Simulation summary

* chlorine (Cl) (C2/m, no. 12): rev-vdW-DF2 energy relative to the I-43m phase -116.4 meV per atom